Simulation summary

r2SCAN meta-GGA gives Ga5N4As [Imm2, #44] (lattice fixed to that of Al5N4As) a lowest zone-center optical phonon frequency (negative if imaginary) of 83.42 cm-1.